- reaction MoCp(NO)* → Mo(Cp)* + NO* on Mo(111): harmonic transition-state theory on r2SCAN+rVV10//rev-vdW-DF2 (remark: the same calculation in rev-vdW-DF2 missed its lab check on barriers; only an estimate, as no saddle converged; a reactant or product has no intact minimum) log10 of the reverse rate constant in s⁻¹ at 300 °C, per site at unit coverages 3.5
- rutile titanium(IV) oxide in P4$_2$/mnm, #136, substitutional In impurity at the Ti site, with the pure elements as reservoirs: rev-vdW-DF2 with HSE06 band edges (remark: not checked against measurements) formation energy (E$_F$ = E$_g$/2) 5.53 eV, q minimizing the formation energy E$_f$(q) at E$_F$ = E$_g$/2 above the VBM -1 e
- gaseous MgBr, name: magnesium monobromide: B2GP-PLYP-D3(BJ)//ωB97X-D3(BJ) (remark: not checked against measurements) vertical IP 7.70 eV, IE_ad 7.64 eV, vertical electron affinity 1.41 eV, electron affinity (adiabatic) 1.55 eV, vertical electron detachment energy of the anion 1.67 eV
- the aqueous cleavage of the Ge-H bond of GeH(GeH3)2-H (a cluster model of germanium) by water, 6 further explicit waters, in pure water, direct path with no adduct: LC-ωPBE-D3(BJ)/SMD//B3LYP-D4 (remark: this method missed its lab check) relative Gibbs energy of the pre-reactive complex (25 °C, separated reactants as zero) 15.5 kJ mol⁻¹, transition-state Gibbs energy with respect to the separated reactants at 25 °C (Ge-O bond forming, Ge-H bond breaking, hydrogen transfer) 190.4 kJ mol⁻¹, ΔG of the product complex vs. separated reactants (25 °C) 21.8 kJ mol⁻¹
- α-quartz SiO$_2$(0001) surface with 9.7 geminal OH groups per nm², etch step (*O)Si(OH)3 + H3PO4(g) → *OH + Si(OH)3(OPO(OH)2)(g) (H3PO4 breaking the last Si-O back bond; once the site has reacted with 1 H2O), 1.44 nm² cell: r2SCAN+rVV10 (remark: not checked against measurements) ΔE$_{ads}$ prior to reaction (< 0 when bound) -1.22 eV, reaction energy from separated reactants to separated products 0.61 eV, ΔE (separated reactants → adsorbed products) -1.02 eV, desorption energy E$_{des}$ of the volatile product 1.62 eV
- Si(SiH$_3$)$_3$-H(aq), before any attack on the bond shown by the dash: ωB97M-V/SMD//B3LYP-D4 Wiberg bond order between the central Si and the leaving H 0.96, IAO atomic charge at the Si centre 0.00 e, leaving H atom charge (IAO) -0.09 e, highest occupied MO energy -9.767 eV, LUMO energy level (E$_{LUMO}$, potentially a diffuse state) 1.078 eV
- amorphous InGaZnO4, O atom (of a hydroxyl; neighbours Ga at 1.89 Å (which has 4 O), In at 2.25 Å (6 O); H at 0.984 Å; 0.98 Å from the defect) at interstitial H (charge -1; as a hydroxyl; nearest metals Ga at 2.5 Å, In at 2.7 Å, In at 2.9 Å, In at 2.9 Å and Zn at 3.0 Å): HSE06 ΔSCF on r2SCAN geometries (remark: a learned potential made the glass; it may ionize in a larger cell; metals trap two of the electrons, and in HSE06 such forms are almost never as stable as charge +1; includes a lasting rearrangement of the glass; without the cell's charged background, about 0.2 eV higher per unit of positive charge) E$_B$(O 1s) − ⟨E$_B$(O 1s, defect-free film)⟩ 1.08 eV
- amorphous SiN:H containing 20 at.% hydrogen (modeled as Si$_{44}$N$_{62}$H$_{26}$), reaction Si-N + H2O → Si-OH + H-N of one molecule with one Si-N bond, at one 1.8 Å bond picked as typical, with the attacked Si bonded to 4 N, and the leaving N to 3 Si at angles of 113° and 140° to the bond: r2SCAN+rVV10 (remark: this method missed its lab check on reaction energies; the glass is a bond-switching model; the attacked bond doesn't fully break; includes a lasting rearrangement of the glass) reaction Gibbs energy at 25 °C and 1 bar partial pressure of each gas 1.86 eV, reaction Gibbs energy at 400 °C and 1 bar partial pressure of each gas 2.50 eV, reaction Gibbs energy at 900 °C and 1 bar partial pressure of each gas 3.33 eV
- TS3 (Si–N hydrolysis assisted by H$_2$SO$_4$, Si nitride model cluster Si(NHSiH$_3$)$_2$F-NHSiH$_3$, aqueous phase), 3 further explicit waters, etchant at 1 mol/L, its parts already together, associative path; at this point: Si-O forms: ωB97M-V/SMD//B3LYP-D4 Wiberg bond order between the central Si and the leaving N 0.54, IAO atomic charge at the Si centre 1.81 e, leaving N atom charge (IAO) -0.93 e, bond order (Wiberg) of the nascent Si–O bond 0.05
- two-atom system of uncharged Mn and As in free space, lowest electronic state found, head-on collision, by centre-of-mass energy: scalar-relativistic r2SCAN (remark: not checked against measurements) apsis of the collision at 1 eV 1.759 Å, apsis of the collision at 3 eV 1.664 Å, apsis of the collision at 10 eV 1.486 Å, apsis of the collision at 30 eV 1.267 Å, apsis of the collision at 100 eV 1.007 Å, apsis of the collision at 300 eV 0.779 Å
- N-doped 2H-WSe$_2$ (P63/mmc) with 2.08% of Se sites substituted (6.7×10²⁰ cm⁻³), bulk layered crystal, periodic array of neutral dopants, at the undoped r2SCAN+rVV10 lattice, no spin-orbit coupling: LAK on r2SCAN+rVV10 geometries (remark: not checked against measurements; its carriers are neither clearly free nor bound) doping-induced shift of the lowest level of the split conduction band edge (minority spin) 0.033 eV, spectral weight of the lowest level of the split conduction band edge (minority spin) 62 %, shift of the second-lowest minority-spin CBM-derived level upon doping 0.117 eV, spectral weight of the second-lowest minority-spin level derived from the conduction-band edge 20 %, shift on doping of the third-lowest level into which the conduction band edge splits (minority spin) 0.274 eV, spectral weight of the third-lowest level into which the conduction band edge splits (minority spin) 11 %
- TiN(001)/a-SiO$_2$/TiN(001) MIM structure with 1.7 added oxygen atoms per nm², Si atom (bonded to 3 O at 1.62 to 1.69 Å and 1 N at 1.74 Å; 2.3 Å into the amorphous SiO2 from the electrode's outer plane) in a stack: LAK ΔSCF on r2SCAN geometries (remark: atoms' shifts narrowly missed their lab check; one small model of the interface; the oxide's binding energies are probably too high) Si 2p binding energy relative to the Fermi level, calibrated to one measured line 103.15 eV
- cyclo[C(C(CH)(CH$_3$))CHCHC(CH$_3$)(O)CHCH]_ad + O_ad → cyclo[C(C(CH)(CH$_3$))CCHC(CH$_3$)(O)CHCH]_ad + OH_ad on the (10$\bar{1}$1) surface of Ru: harmonic transition-state theory on RPBE//rev-vdW-DF2 log10 of the forward rate constant in s⁻¹ at 200 °C, per site at unit coverages -3.2, log10 of the forward rate constant in s⁻¹ at 300 °C, per site at unit coverages -0.4, log10 of the forward rate constant in s⁻¹ at 400 °C, per site at unit coverages 1.6, log10 of the reverse rate constant in s⁻¹ at 300 °C, per site at unit coverages 0.0
- zinc-blende SiGe in F-43m, Fe on Si's site, an ordered alloy, net spin 5 μB at charge -1 and 4 μB at charge -2: r2SCAN (remark: one charge would lose its carrier to a band; such values missed their lab check) Franck–Condon shift d$_{FC}$ in charge state -1, from the geometry of charge state -2 0.05 eV, Huang-Rhys parameter for charge state -1, from the relaxed geometry of charge state -2 2.1, ħω_eff, charge state q = -1, along the -1/-2 configuration coordinate 23 meV, Franck–Condon shift d$_{FC}$ in charge state -2, from the geometry of charge state -1 0.05 eV, Huang-Rhys parameter for charge state -2, from the relaxed geometry of charge state -1 2.1, ħω_eff, charge state q = -2, along the -1/-2 configuration coordinate 23 meV
- the gas-phase reaction RuCl4 → RuCl3 + Cl: r2SCAN+rVV10//PBE0-D3(BJ) (remark: not checked against measurements; a ground state's spin is unsure) enthalpy of reaction at 298 K 256.5 kJ mol⁻¹
- Si$_3$N$_4$ (amorphous, 4.3 F and 4.3 NH per nm² of surface), inhibitor layer of aniline (bound by aniline → C6H6N* + H*, opening a bond of the surface), 1.16 nm² cell: optB88-vdW//r2SCAN+rVV10 (remark: r2SCAN+rVV10 missed its lab check on layers' densities and losses; one patch of a glass that a learned potential made; the slab has a lower form; this layer may not form) reaction energy per newly adsorbed molecule as the surface density rises from 0 to 0.9 molecules/nm² -1.51 eV, reaction energy per newly adsorbed molecule as the surface density rises from 0.9 to 1.7 molecules/nm² -1.35 eV, reaction energy per newly adsorbed molecule as the surface density rises from 1.7 to 2.6 molecules/nm² -1.25 eV, reaction energy per newly adsorbed molecule as the surface density rises from 2.6 to 3.4 molecules/nm² -1.13 eV, reaction energy per newly adsorbed molecule as the surface density rises from 3.4 to 4.3 molecules/nm² -0.67 eV